Calculated properties

* NiAs-type MnSe (P6_3/mmc): r²SCAN+rVV10 mean altermagnetic band splitting 0.224 eV, E(lowest non-altermagnetic order) − E(lowest altermagnetic order) 53.5 meV per magnetic atom
* Rb2FeO3 (rubidium iron oxide) (Cmcm): r²SCAN+U theoretical smallest direct gap 0.63 eV
* TlPdF3 (thallium palladium fluoride) (P6_3/mmc): DFT (r2SCAN) ρ 7.34 g/cm3, ΔE vs. competing phases 58 meV/atom, cohesive energy per atom 3.38 eV per atom; vs measured: TlPdF3 (perovskite, Pm-3m): density 7.67 g/cm³ (X-ray)
* KLaTe4 (potassium lanthanum telluride) (P4/nbm): hybrid DFT (HSE06) theoretical Eg 1.00 eV
* Ho4Tl3 intermetallic (I-43d): DFT-PBE (remark: 4f moments left out) magnetic moment per atom 0.00 μB per atom
* Mn3FeBeB3 (manganese iron beryllium boride) (Pm): DFT (r2SCAN) magnetic moment per atom 1.05 μB per atom
* AgZr2Se4 (P2/m): r²SCAN+rVV10 ρ 6.11 g/cm3, cohesive energy per atom 4.96 eV per atom, electronic DOS g(EF) 0.39 per eV per atom
* CoAsS (Pmn2_1): hybrid DFT (HSE06) theoretical Eg 0.82 eV; vs measured: CoAsS (cobaltite, Pca21): band gap 0.5 eV
* Ba2Ni3O5 (barium nickel oxide) (I-4m2): DFT (r2SCAN) atomic volume 14.7 Å^3/atom
* Ce2Ni2Sn (Immm): DFT-PBE enthalpy of formation -0.50 eV per atom
* RbBiTi2O6 (rubidium bismuth titanium oxide) (R3m): hybrid DFT (HSE06) theoretical smallest direct gap 4.09 eV
* TaRuP (Pnma): DFT-PBE ρ 12.22 g/cm3, ΔE vs. competing phases -143 meV/atom, cohesive energy per atom 6.91 eV per atom, electronic DOS g(EF) 0.23 per eV per atom